Simulation summary

r²SCAN molecular dynamics gives the recoil ejection of Si(NH2) from the surface of rearranged amorphous Si$_3$N$_4$ with NH$_2$ and NH groups (single trajectory, 15.18 eV kick to the whole Si(NH$_2$) group along the outward normal (3 Si-N surface bonds, Si 2.25 Å below the topmost atom), 1.16 nm² cell at 0 K, fragment taken as the kicked atoms with the ligands they carried, less any lost on the way) (remark: a learned potential made the glass) a μ of the departing fragment within its integration spheres at 132.42 fs of 0.34 μ_B and a μ of the departing fragment within its integration spheres at 186.79 fs of 0.13 μ_B. r²SCAN ΔSCF on r²SCAN+rVV10 geometries predicts that a Si atom (bonded to 2 H and 2 N, and to O of the surface) of intact adsorbed SiH2(NMe2)2 on clean α-Al$_2$O$_3$(0001) slab (surface concentration Γ = 0.73 nm⁻²) (remark: its lab check passed, but had no case like this; partly dissociated, with a bond stretched by over 18%; a bond of the surface opens) has a Si 2p3/2 core ionization energy (relative to the vacuum level of the surface with no adsorbate, calibrated using one experimental peak) of 106.57 eV. binary-encounter-Bethe (BEB) theory on G0W0 levels//ωB97X-D3(BJ) predicts that gaseous AlH(vinyl) (name: hydrido(vinyl)aluminium) (remark: not checked against measurements) has an electron energy at the ionization cross section maximum of 60 eV. harmonic transition-state theory on rev-vdW-DF2 predicts that MoOCl$_4$* → MoCl$_4$* + O* on Cl-precovered, Si-terminated tetragonal MoSi$_2$(112) (6.5 Cl/nm²) (A = 1.24 nm²) (remark: this method missed its lab check on clean surfaces' barriers; the surface itself rearranges; the layer rearranges into a higher form than its reference, and a lower one may exist; an adsorbed state may be short-lived; may include a further rebuilding of the surface; the barrier may be far too high, as the top wasn't joined to the reactant; no saddle, as the path falls straight to the products; may be too fast, as any rise to the separated fragments isn't counted) has a log10 of the rate constant of the forward reaction in s⁻¹ at 200 °C of 5.2, a log10 of the rate constant of the forward reaction in s⁻¹ at 300 °C of 6.1 and a log10 of the rate constant of the forward reaction in s⁻¹ at 400 °C of 6.8. PBEsol ΔSCF on HSE06 geometries predicts that an O atom (bonded to 3 Ga at 1.88 to 2.00 Å; 2.9 Å from the defect's centre; 4.8 Å into the amorphous InGaZnO4 from the other interface) at an O vacancy (charge 0; 6.5 Å into the amorphous InGaZnO4 from the interface) in a stack of HfO$_2$ on InGaZnO$_4$ (both amorphous) (remark: atoms' shifts narrowly missed their lab check; one small model of the interface) has a ΔE$_B$(O 1s) relative to the same atom in the defect-free system of -0.35 eV, an initial-state component of the O 1s CLS vs. the same atom in the defect-free cell of -0.09 eV and a screening part of the defect-induced O 1s core-level shift (same atom, with vs. without the defect) of -0.26 eV. ωB97M-V/C-PCM//B3LYP-D4 gives the two-HF pathway for Hf–O cleavage in the Hf(OH)$_3$-OHf(OH)$_3$ model of HfO$_2$ in aqueous solution (via initial addition of the incoming ligand to the metal, 1 M etchant as a preformed complex, 3 added explicit waters) (remark: this method missed its lab check; includes the metal's uptake of water; the metal may hold too few waters; forms with a further bridge, which can be much lower, were left out) a G(TS2) − ΣG(isolated reactants) for the Hf–F bond-forming step at 25 °C of -177.3 kJ/mol. RPBE on r²SCAN geometries predicts that a Rh interstitial (Rh$_{i}$) in MoP (#187) (remark: not checked against measurements) has a dissolution energy of Rh, referenced to bulk Rh of 4.40 eV. optB88-vdW//rev-vdW-DF2 predicts that the reaction Hf(cyclo[CCHCHCHCH])(Cp)* → Hf(Cp)* + cyclo[CCHCHCHCH]* on Si-terminated HfSi(210) (axes b < c < a) (remark: the same calculation in rev-vdW-DF2 missed its lab check) has a forward activation barrier from the adsorbed reactant of 0.91 eV. LDA predicts that tetragonal (P42/nmc) HfO2 with Sc on 12.5% of the cation sites and Mo on 6.25% of the cation sites (stress-free, one quasi-random Hf26Sc4Mo2O64 cell) (remark: the same calculation in r2SCAN+rVV10 missed its lab check; the tetragonal cell is distorted, and is tetragonal only on average) has an ε$_r$^S (static, mean) of 31.6, a smallest principal static relative permittivity, strain-clamped of 22.9, an intermediate principal static dielectric constant at constant strain of 32.0 and a largest principal static relative permittivity ε^S of 39.8. ωB97M(2) with measured sublimation enthalpies predicts that the reaction 3 MoO2Br2(g) + 8 CH3OH(g) → Mo(s) + 2 MoOBr3(g) + 8 HCHO(g) + 4 H2(g) + 4 H2O(g) (remark: the same calculation in ωB97M-V missed its lab check) has a ΔH_298K for the reaction of 7.71 eV. r²SCAN+rVV10 gives the reaction MoCl4* → MoCl3* + Cl* (further dissociation; following MoCl5 → MoCl4* + Cl*; the grafted Mo is bonded to four Ta of the surface) on Ta(110) clean surface (surface supercell of 1.23 nm²) (remark: the starting surface has a lower form) a transition-state Bader charge of the reacting Mo atom of 0.21 e and a transition-state Bader charge of the reacting Cl atom of -0.72 e. harmonic transition-state theory on optB88-vdW//rev-vdW-DF2 predicts that the reaction N2H4* → NH2NH* + H* on Ru(10-15) precovered with 1.2 dmpd per nm² (1.69 nm² cell, dmpd: 2,4-dimethylpentadienyl) (remark: the same calculation in rev-vdW-DF2 missed its lab check on clean surfaces' barriers) has a log10 of the rate constant of the forward reaction in s⁻¹ at 200 °C of 9.0, a log10 of the rate constant of the forward reaction in s⁻¹ at 300 °C of 9.7, a log10 of the rate constant of the forward reaction in s⁻¹ at 400 °C of 10.3 and a log10 of the reverse rate constant in s⁻¹ at 300 °C, per site at unit coverages of 3.8. r²SCAN predicts that a vacancy–F defect pair (VGa–FO) in monoclinic Ga$_2$O$_3$ (4 O around the Ga site (mean 1.84 Å) and 3 Ga around the O site (mean 1.91 Å), M = 3 μ_B for charge +1, 2 μ_B for charge 0, charge 0 in its metastable form) (remark: the spin is unsure; the host also self-traps holes; such energies were too low in their lab check) has a vertical photoionization energy for hole emission from charge state +1 of 1.28 eV. PW6B95-D3(BJ)//ωB97X-D3(BJ) gives the gas-phase protolysis Pt(acac)2 + H2O2 → Pt(acac)(OOH) + Hacac (Hacac: acetylacetone (enol), acac: acetylacetonate) (remark: the same calculation in ωB97M-V missed its lab check on activation energies; the saddle lies below the separated products; part of the path wasn't followed, so the barrier may be higher; a far lower saddle may exist) an enthalpy of the singlet transition state relative to the separated reactants at 298 K of 42.6 kJ/mol. RPBE on r²SCAN geometries gives interstitial Re diffusion in Nb$_4$N$_3$ (#139) (remark: not checked against measurements; a lower path may be missing) a migration energy in the (001) plane of 2.32 eV, a 3D migration barrier of 2.75 eV and a highest saddle-point energy along the Re diffusion path relative to bulk Re of 9.32 eV. transition-state theory on r²SCAN+rVV10 gives the reaction SiH2Cl2(g) → SiHCl2* + H* (dissociative adsorption) at the two atoms of one dimer (bare Si and bare Si) on 2×1 reconstruction of the clean Si(001) surface (surface supercell of 2.36 nm²) (remark: this method missed its lab check on barriers) a log10 of the rate coefficient in s⁻¹ for crossing the barrier out of the adsorbed state at 800 °C of 10.7 and a log10 of the rate coefficient in s⁻¹ for crossing the barrier out of the adsorbed state at 1000 °C of 10.8. ωB97M-V/SMD//B3LYP-D4 with no outer waters predicts that the aqueous-phase reaction [Hf(OH)$_2$(H$_2$O)$_6$]²⁺ + C$_3$H$_6$O$_3$ → [Hf(C$_3$H$_4$O$_3$)(H$_2$O)$_6$]²⁺ + 2 H$_2$O (ligand, in any protonation state: L-lactate) (remark: not checked against measurements, and ωB97M-V/SMD's mean absolute error on binding constants is 9.3 log units) has a logarithm of the equilibrium constant (log_10 K) at 25 °C of 6.4 and a ΔG°_rxn(25 °C) of -36.3 kJ/mol. r²SCAN + Landauer transport gives Ni on the Al site at the Σ3 (112)[1$\bar{1}$0] symmetric tilt GB in L1_2 Al$_3$Sc (0.61 solutes per nm² of boundary) (remark: this method missed its lab check on pure metals' clean boundaries; may not be converged) a solute contribution to the specific grain boundary resistance of 0.14 fΩ m², an areal resistance of 1.92 fΩ m², an average reflection probability R of 52.0 % and an area-normalized Landauer conductance of 0.2703 ×10¹⁵ S/m². RPBE on r²SCAN geometries predicts that the recoil ejection of Cl from the surface of rearranged amorphous SiO$_2$ with OH, then modified by replacing OH with Cl (0.7 per nm²) (Cl recoil perpendicular to and away from the surface, site 0.81 Å below the outermost atom, 1 Cl–Si surface bond, cell area 1.45 nm², 0 K) (remark: not checked against measurements; a learned potential made the glass) has a single-point removal energy of neutral Cl with no geometry optimization of 4.74 eV. rev-vdW-DF2 predicts that SiHI$_2$ adsorbed on the CO-precovered Si-terminated NiSi$_2$(111) surface (7.8 CO/nm²) (A = 1.15 nm²) (remark: the layer rearranges into a lower form than its reference; an adsorbed state may be short-lived; the layer has a lower arrangement that the search missed; the layer is metastable) has a shortest bond between an Si atom of the adsorbate and an Si atom of the surface of 2.35 angstrom, a longest iodine-silicon bond length in the adsorbate of 2.49 angstrom and a d(Si–H) in the adsorbate of 1.49 angstrom. r²SCAN-D4/SMD//B3LYP-D4 gives Si–C bond cleavage by HF in the low-k organosilicate cluster model Si(OH)$_3$-CH$_3$ in aqueous solution (A-type (associative) path, +1 explicit H2O, 1 M etchant) (remark: this method missed its lab check) a maximum Gibbs energy rise from the reactants or any minimum to a later transition state at 25 °C of 163.0 kJ/mol and a log10 of the Eyring rate constant per bond (s⁻¹) at 25 °C and 1 M etchant of -15.8. HSE06 predicts that Cu on Ga's site in zinc-blende GaAs (F-43m) (net spin 1 μB at charge -1 and 0 μB at charge -2) has a mass-weighted displacement ΔQ between charge states -1 and -2 of 1.94 amu^½ Å and a max. atomic displacement, -1/-2 of 0.07 angstrom. PBEsol on HSE06 geometries predicts that a N–B defect pair (N$_{i}$–B$_{Al}$) in AlN (charge +2, spin 1/2, about Cs symmetry, nucleus: N with 1 N at 1.41 Å and 3 Al at 1.94 to 2.21 Å, 1.41 Å from the atom with the most spin) has an isotropic ¹⁴N hfcc of 0.39 MHz, a nitrogen-14 anisotropic hyperfine parameter (A∥ − a)/2 of 7.30 MHz, a ¹⁴N nuclear quadrupole coupling constant of 5.12 MHz and a N↑ − N↓ in the atom's Voronoi cell of 0.130 electrons. PBEsol predicts that polar orthorhombic (Pca21) HfO2 with La on 6.25% of the cation sites, compensating vacancies on 1.56% of the O sites and uncompensated vacancies on 3.12% of the O sites (stress-free, one quasi-random Hf30La2O61 cell, uniform polarization reversal with oxygen crossing the cation planes, through Pbcm) (remark: not checked against measurements; an electronic state is unsure) has an energy difference between the reversed and initial states at fixed dopant positions of 7.0 meV per formula unit.